Calculated properties

orthorhombic Be3SiPS2Cl3 (space group #24) by r²SCAN+rVV10 -> energy above the convex hull of competing phases 41 meV per atom
tetragonal Mg8Al11Sn8As27 (space group #82) by r²SCAN+rVV10 -> energy above the convex hull of competing phases 35 meV per atom
tetragonal LiAgAlBS4 (space group #82) by r²SCAN -> energy above the convex hull of competing phases 39 meV per atom
hexagonal InAl2Sb3 (space group #186) by r²SCAN+rVV10 -> energy above the convex hull of competing phases 15 meV per atom
trigonal Zr3Ta6C7 (space group #162) by r²SCAN (remark: with spin-orbit coupling) -> energy above the convex hull of competing phases 41 meV per atom
HgBe2Te3 (space group Pmn21) by r²SCAN+rVV10 -> energy above the convex hull of competing phases 35 meV per atom
orthorhombic La10Zn6O21 (space group #42) by r²SCAN+U -> energy above the convex hull of competing phases 80 meV per atom
Ti4GeN3 (space group R-3m) by r²SCAN -> energy above the convex hull of competing phases 51 meV per atom, density of states at the Fermi level 0.56 per eV per atom
monoclinic W6PoSe5S6 (space group #12) by r²SCAN+D4 (remark: with spin-orbit coupling) -> energy above the convex hull of competing phases 61 meV per atom
CaHfN2 (space group P63/mmc) by r²SCAN -> energy above the convex hull of competing phases 30 meV per atom
W4Mo3As14Te14 (space group P3) by optB86b-vdW (remark: with spin-orbit coupling) -> energy above the convex hull of competing phases 54 meV per atom
tetragonal Mg3Be4CdH16 (space group #81) by r²SCAN -> energy above the convex hull of competing phases 54 meV per atom